According to DFT (PBEsol), V substituting for Al in τ-MnAl in P4/mmm (1 in 16) (remark: doubtful) has a density of states within about 0.4 eV of the Fermi level of 0.622 states/eV per atom, a spin polarisation near the Fermi level of -42.19 %, a net spin moment of the cell of 34.21 μB and a largest spin moment on one atom of 2.252 μB.

According to rev-vdW-DF2, yttrium nickel antimonide (YNi$_4$Sb$_2$) in P4$_2$/mnm has a density of states within about 0.4 eV of the Fermi level of 0.792 states/eV per atom.

According to r2SCAN meta-GGA, Co3Si2Ge in P-3m1 (remark: doubtful) has a density of states within about 0.4 eV of the Fermi level of 0.406 states/eV per atom.

At the HISS level, NiAs-type AlAs in P63/mmc shows a density of states within about 0.4 eV of the Fermi level of 0.136 states/eV per atom.

At the HISS level, substitutional Mg on the In site in indium bismuthide (InBi) in P4/nmm (1 in 16) (remark: doubtful) shows a density of states within about 0.4 eV of the Fermi level of 0.267 states/eV per atom.

At the r2SCAN-L level, potassium barium molybdenum telluride (KBaMo$_6$Te$_6$) in P-6 (remark: doubtful) shows a density of states within about 0.4 eV of the Fermi level of 0.301 states/eV per atom.

At the r2SCAN meta-GGA level, intermetallic Nb$_4$VW$_3$ in Cmmm shows a density of states within about 0.4 eV of the Fermi level of 0.963 states/eV per atom, a shear modulus (Hill average) of 40.68 GPa, a Young's modulus (Hill average) of 115.1 GPa, an energy of mixing from V5W3 and Nb5W3 in the Cmmm structure of 29.68 meV/atom, a Poisson's ratio (Hill average) of 0.414 and a longitudinal speed of sound in a polycrystal of 4.760 km/s.

At the HSE06 hybrid DFT level, intermetallic MgScNi in P4/mmm shows a density of states within about 0.4 eV of the Fermi level of 0.465 states/eV per atom.

According to DFT-LDA, Y5Cd in P4/mmm has a density of states within about 0.4 eV of the Fermi level of 1.302 states/eV per atom.

According to rSCAN, scandium hafnium boride (ScHf$_2$B$_6$) in P-31m has a density of states within about 0.4 eV of the Fermi level of 0.167 states/eV per atom.

According to r2SCAN+D3(BJ), substitutional In on the Sn site (site 2 of 4) in VSn$_4$S$_3$Se$_7$ in P3m1 (1 in 12) has a density of states within about 0.4 eV of the Fermi level of 0.365 states/eV per atom, a spin polarisation near the Fermi level of 36.18 % and a largest spin moment on one atom of 1.692 μB.

At the r2SCAN meta-GGA level, a neutral O vacancy in Hf4O in Pm-3m (40-atom cell) shows a density of states within about 0.4 eV of the Fermi level of 0.736 states/eV per atom.

According to rMS-RPBEl, intermetallic HfZr$_4$Al in Amm2 has a density of states within about 0.4 eV of the Fermi level of 0.908 states/eV per atom and an energy of mixing from Hf5Al and Zr5Al in the P-62m structure of 0.803 meV/atom.

According to DFT (PBEsol), intermetallic Fe$_6$AlSn in P4/mmm has a density of states within about 0.4 eV of the Fermi level of 0.919 states/eV per atom, a spin polarisation near the Fermi level of -29.46 % and a largest spin moment on one atom of 2.595 μB.

According to DFT (PBEsol), a neutral C interstitial in hafnium zirconium titanium nitride (HfZr$_2$Ti$_3$N$_6$) in P2/m (24-atom cell) has a density of states within about 0.4 eV of the Fermi level of 0.359 states/eV per atom.

According to DFT (PBEsol), NpAsTe in P4/nmm has a density of states within about 0.4 eV of the Fermi level of 2.227 states/eV per atom, a spin polarisation near the Fermi level of 90.25 % and a largest spin moment on one atom of 3.402 μB.

At the r2SCAN-L level, intermetallic Ni$_4$Cu$_3$In$_3$ in P-3m1 shows a density of states within about 0.4 eV of the Fermi level of 0.580 states/eV per atom.

According to TM, a neutral N self-interstitial in titanium nitride (Ti$_4$N) in Cmmm (30-atom cell) has a density of states within about 0.4 eV of the Fermi level of 0.796 states/eV per atom.

At the GAM level, a neutral Pt vacancy (site 3 of 4) in CrPt9Cu2 in P4/mmm (48-atom cell) shows a density of states within about 0.4 eV of the Fermi level of 1.033 states/eV per atom, a spin polarisation near the Fermi level of 19.68 %, a net spin moment of the cell of 12.99 μB and a largest spin moment on one atom of 2.946 μB.

According to r2SCAN meta-GGA, intermetallic Ta$_2$TiMo$_5$ in Fmmm has a density of states within about 0.4 eV of the Fermi level of 0.754 states/eV per atom.

At the HSE12s level, neutral v_Rh in rhombohedral Ag2 Cl6 Rh1 in R-3, rhombohedral (supercell of 36 atoms) shows a density of states within about 0.4 eV of the Fermi level of 0.419 states/eV per atom.

According to optPBE-vdW, substitutional Mo on the Zr site (site 3 of 7) in Zr$_7$TaC$_4$N$_4$ in Pm (1 in 21) has a density of states within about 0.4 eV of the Fermi level of 0.321 states/eV per atom.

At the HSE06 hybrid DFT level, Zr$_7$C$_2$N$_5$ in C2/m shows a density of states within about 0.4 eV of the Fermi level of 0.231 states/eV per atom.

According to DFT (PBEsol), a neutral N interstitial in lanthanum iridium zinc germanide (La$_2$Ir$_4$ZnGe$_3$) in P-4m2 (30-atom cell) has a density of states within about 0.4 eV of the Fermi level of 0.497 states/eV per atom.